First-principles data

Formula; Space group; System; Theory; Remark; Result
orthorhombic RbAgH2Br4 (100) surface; I222, #23; 9.2 Å thin film; HSE; -; surface energy σ 0.2 J m-2
Hf3Ta2NbC6; P-1; P substituting for C (next to 3 Hf, 2 Nb and 1 Ta), 1 in 12; r2SCAN+SOC; -; density of electronic states g(E) within roughly 0.4 eV on either side of the Fermi level 0.287 states/eV per atom
monoclinic Zr4NiSi4; C2/m, #12; neutral V_Si defect (10-fold site), 27-site supercell; r2SCAN+SOC; doubtful: the average over energy may be far from the value at the Fermi level itself, and can even change the other way; density of electronic states g(E) within roughly 0.4 eV on either side of the Fermi level 0.506 states/eV per atom
cubic Al5Se8; F-43m, #216; -; HISS; -; calculated bandgap energy 0.0 eV
rhombohedral Cs2InBiI6 (10-10) surface; R-3, #148; 5.1 Å thin film; GGA-PBEsol; -; electron affinity (EA) 3.9 eV
Pt4Pd3Sb; I4/mmm; -; PET-OMat-S (machine-learned potential); -; lowest zone-center optical phonon frequency (negative if imaginary) 64.48 cm^-1
orthorhombic TaW3 (010) surface; Immm, #71; 6.7 Å thin film; r²SCAN; doubtful; density of electronic states g(E) within roughly 0.2 eV on either side of the Fermi level 0.861 states/eV per atom
rhombohedral Ru3PtAl4 (11-20) surface; R-3m, #166; 10.5 Å thin film; GGA-PBEsol; -; density of electronic states g(E) within roughly 0.2 eV on either side of the Fermi level 0.580 states/eV per atom
tetragonal SrRuSb2 (100) surface; P4/nmm, #129; 8.7 Å thin film; r²SCAN; -; surface energy σ 0.9 J m-2
ZrCd3; Pm-3m; neutral Cd vacancy, 32-atom cell; GAM; -; density of electronic states g(E) within roughly 0.4 eV on either side of the Fermi level 0.790 states/eV per atom
monoclinic HfS2Cl2; C2/m, #12; 2D sheet, number of layers: 1; vdW-DF3-opt2; -; electron affinity (EA) 4.5 eV
ZrIrCuAl; F-43m; (110) surface, 8.9 Å film; HSEsol; -; calculated bandgap energy 0.0 eV
Mn2Fe3Ni5; P2/m; -; GGA-PBEsol; doubtful: the cells may be in different spin or electronic states, so their differences needn't come from the stated change; density of electronic states g(E) within roughly 0.4 eV on either side of the Fermi level 1.112 states/eV per atom
monoclinic WSn3S5Se3; Cm, #8; neutral W_Sn defect (next to 5 S and 1 Se), 24-atom supercell, referenced to the pure elements; r2SCAN+SOC; doubtful: it includes the strain energy of another functional's geometry; E_form -0.6 eV
monoclinic Ba2GeP2; P21/c, #14; Al_Ge defect, substitution level 1/8; GGA-PBEsol; -; energy of substitution 0.1 eV
GdCuO2; R-3m; (11-20) surface, 5.4 Å film; HISS; -; largest local magnetic moment (spin contribution) 6.928 Bohr magnetons
Mg2NiGa3; -; (010)-cut slab, ≈8-Å-thick layer with the outermost Mg substituted by In, indices in the ordered crystal's lattice basis; DFT-LDA; doubtful; vacuum work function 4.2 eV
trigonal Nb4MoCN4; P3m1, #156; neutral N_C defect, 40-atom supercell, referenced to the pure elements; r2SCAN+D3(BJ)-ATM+SOC; doubtful: it includes the strain energy of another functional's geometry; E_form -1.1 eV
Pd3AuSn2Sb6; R-3; -; HSE; -; density of electronic states g(E) within roughly 0.4 eV on either side of the Fermi level 0.384 states/eV per atom
tetragonal TiNb7 (100) surface; I4/mmm, #139; 9.2 Å thin film; GGA-PBEsol; -; vacuum work function 4.6 eV
Bi4Sb2S2Te7; -; Cd substituting for Bi (site 2 of 4) in a sheet, 25% Cd; PBEsol+D3(BJ); doubtful; vacuum work function 5.5 eV
GaAl2B2N5; Imm2; (010) surface, 21.4 Å film; HSE; -; calculated smallest valence-to-conduction band gap at the same k-point 3.144 eV
trigonal CdHg5Se6; P31m, #157; -; GGA-PBEsol; -; compression modulus 51 GPa
Ru3CoAl4; I4/mmm; (100) surface, 10.4 Å film; r²SCAN; -; surface energy σ 2.5 J m-2